DFT results

Pt6PdMo (P4/mmm, no. 123); DFT (r2SCAN); volume: 15.2 Å³ per atom
MoTlCl5 (P-1, no. 2); r2SCAN+U+rVV10; volume: 25.8 Å³ per atom
AuPdBa (P-6m2, no. 187); DFT (r2SCAN); volume: 27.3 Å³ per atom
AcTl2CsCl6 (R3, no. 146); r2SCAN+rVV10; volume: 36.5 Å³ per atom